## CuAu-ordered InGaP2 (P-4m2), C on P's site
r2SCAN with HSE06 band edges results
transition level ε(0/1-) measured from the VBM: 0.04 eV
transition level ε(0/1-) measured down from the CBM: 1.71 eV

## rock-salt SrSe (Fm-3m, No. 225), La substituting for Sr
hybrid DFT (HSE06) results
remark: further charges may be stable
transition level ε(1+/0) measured from the VBM: 3.02 eV
transition level ε(1+/0) measured down from the CBM: 0.05 eV

## CuAu-type InCuS2, H interstitial
hybrid DFT (HSE06) results
transition level ε(1+/0) measured from the VBM: 1.18 eV
transition level ε(1+/0) measured down from the CBM: 0.01 eV

## alpha-Al2O3, Ca substituting for Al adjacent to the O vacancy
DFT (r2SCAN) results
transition level ε(2+/1+) measured from the VBM: -0.20 eV
transition level ε(1+/0) measured from the VBM: 3.18 eV
transition level ε(0/1-) measured from the VBM: 4.25 eV